First-principles data

When the reaction N-H* + GaMe3 → N-GaMe2* + CH4 (first ligand exchange) on α-cristobalite SiO$_{2}$(101) surface with 4.9 NH$_{2}$/nm² (in-plane supercell area of 1.63 nm²) is calculated with transition-state theory on rev-vdW-DF2//r2SCAN+rVV10 (remark: r2SCAN+rVV10 missed its lab check on barriers; the surface is metastable, as it has a lower form), the log10 reaction rate (s⁻¹ per free site, from the gas, 1 Torr, 100 °C) is -4.0, the log10 reaction rate (s⁻¹ per free site, from the gas, 1 Torr, 200 °C) is -3.2, the log10 reaction rate (s⁻¹ per free site, from the gas, 1 Torr, 300 °C) is -2.6, the log10 reaction rate (s⁻¹ per free site, from the gas, 1 Torr, 400 °C) is -2.1, the log10 of the first-order rate constant in s⁻¹ for barrier crossing from the adsorbed state at 100 °C is -3.9 and the log10 of the first-order rate constant in s⁻¹ for barrier crossing from the adsorbed state at 200 °C is -0.4.